2×1-reconstructed Si(001) with rebonded SB steps, otherwise H-terminated, reaction GeH4(g) → GeH3* + H* (dissociative adsorption) at the two atoms of the upper terrace's last dimer (bare Si and bare Si), 4.73 nm² simulation cell
functional: HSE06-D3(BJ)//r²SCAN+rVV10 with a ωB97M-V cluster correction
remark: r2SCAN+rVV10 missed its lab check on barriers
energy barrier measured from the adsorbed state: 0.32 eV
transition-state energy relative to the separated reactants: 0.07 eV
energy barrier of the reverse step: 2.57 eV
overall activation energy, largest rise from any state to a later one: 0.32 eV

SiO2 (amorphous, F coverage 4.1 nm⁻²), etch step (*O)SiF3 + CF2(g) → SiF3-CF2-*O (CF2 inserting into the Si-O back bond; once the site has reacted with 1 HF), at a site with one Si that starts bonded to F at 1.56, F at 1.57, F at 1.57 and O at 1.61 Å, whose 1.61 Å bond breaks, 1.45 nm² cell
functional: HSE06-D3(BJ)//r²SCAN+rVV10
remark: r2SCAN+rVV10 missed its lab check on barriers; one patch of a glass that a learned potential made; one site of one small amorphous model; the surface is metastable, as it has a lower form
activation energy E_a with respect to the adsorbed reactant state: 0.61 eV
transition-state energy relative to the separated reactants: 0.44 eV
E_a (reverse): 1.42 eV
overall activation energy (maximum energy increase from any state to any subsequent state): 0.61 eV

amorphous Si3N4, surface groups: 4.3 NH2/nm² + 4.3 NH/nm², reaction C6H5S* + H* → PhSH at a full inhibitor layer of benzenethiol (bound by PhSH + NH2* → C6H5S* + NH3; 3.4 per nm²), 1.16 nm² periodic slab model
functional: ωB97M-V//r²SCAN+rVV10
remark: r2SCAN+rVV10 missed its lab check on layers' densities and losses; from a constrained structure, not a true saddle; its edge-sharing tetrahedra may be unusually reactive; one patch of a glass that a learned potential made; the slab has a lower form
activation barrier: 2.97 eV

2×1-reconstructed clean Si(001), reaction SiH3Cl(g) → SiH2Cl* + H* (dissociative adsorption) at neighbouring atoms of two dimers in one row (bare Ge and bare Ge), 2.36 nm² simulation cell
functional: r²SCAN+rVV10
remark: this method missed its lab check on barriers; a state with two lone dangling bonds may have a lower, spin-polarized form
energy barrier measured from the adsorbed state: 0.45 eV
transition-state energy relative to the separated reactants: 0.07 eV
energy barrier of the reverse step: 1.62 eV
overall activation energy, largest rise from any state to a later one: 0.45 eV